compound; case; method; remark; initial-state In 1s binding-energy shift (relative to its element's mean in the defect-free film) [eV]; initial-state In 1s binding-energy shift (relative to the same atom without the defect) [eV]
a-InGaZnO4 model prepared by cooling at 3 K/ps; "In atom (with a share of the trapped electrons; neighbours O at 2.09, 2.31, 2.35 and 2.45 Å; nearest metal Ga at 2.82 Å; 1.87 Å from the defect) at an O vacancy (charge 0; the missing O was bonded to 1 In and 2 Ga; nearest metals Ga at 1.7 Å, In at 1.9 Å, Ga at 2.4 Å, In at 3.3 Å and Ga at 3.4 Å)"; r2SCAN; "not checked against measurements; a learned potential made the glass; with the core hole its sign may differ"; 0.60; 0.05